Task: estimate the optB88-vdW//rev-vdW-DF2 result for the reaction Ni(Cp)* → Ni* + (Cp)* on Al-terminated Ni2Al3(10-11) (remark: the same calculation in rev-vdW-DF2 missed its lab check; a much lower path may exist).
Answer: activation barrier relative to the adsorbed reactant 1.36 eV